First-principles data

1. BN [P63/mmc], cleavage on the (10-10) plane, layered hexagonal structure, cut between atomic planes 1.44 Å apart, with B and N outermost on both sides: r2SCAN+rVV10 (remark: on a k-mesh that may miss the band edges) calculated band gap at a rigid opening of 1.4 Å 0.72 eV, calculated band gap at a rigid opening of 1.9 Å 0.33 eV, calculated band gap at a rigid opening of 2.6 Å 0.00 eV, calculated band gap at a rigid opening of 3.6 Å 0.00 eV
2. F⁻ attack on the germanium model cluster GeH(GeH₃)F-GeH₃ with Ge–Ge bond rupture in aqueous solution, 3 further explicit waters, etchant at 1 mol/L, associative path: ωB97M-V/SMD//B3LYP-D4 (remark: this method missed its lab check; no saddle was found, so a constrained structure stands in for it; in ωB97M-V/SMD it lies below a neighboring minimum, so is no barrier from that side) relative Gibbs energy of TS1 (Ge-F formation, 25 °C, separated reactants taken as zero) 33.1 kJ mol⁻¹
3. fcc Ir Σ3(112)[1-10] symmetric tilt GB with Si solute, substituting for Ir, 5.52 solute atoms per nm²: LAK + Landauer transport (remark: the same calculation in r2SCAN missed its lab check on pure metals' clean boundaries; may not be converged) RA_doped − RA_clean 0.22 fΩ m², RA 0.823 fΩ m², average reflection probability R 61.8 %, area-normalized Landauer conductance 0.7512 ×10¹⁵ S/m²
4. amorphous Al₂O₃ with 7.2 OH per 100 Å² of surface, reaction [C4H12NSi]* + Mo(PhEt)2 → [C4H12NSi]Mo(PhEt)* + PhEt (Mo(PhEt)2 = bis(ethylbenzene)molybdenum) at a full inhibitor layer of bis(dimethylamino)dimethylsilane (bound by SiMe2(NMe2)2 + H* → SiC4H12N* + C2H7N; 1.8 per nm²), less one molecule per cell,, 1.11 nm² cell: HSE06-D3(BJ)//r2SCAN+rVV10 (remark: not checked against measurements; from a constrained structure, not a true saddle; one patch of a glass that a learned potential made; the slab has a lower form) transition-state energy relative to the separated reactants 1.91 eV